{"formula": "Nd3Bi7", "sg": "Immm", "xc": "r2SCAN+rVV10", "remark": "4f moments left out", "magnetic moment [μB/atom]": 0.00}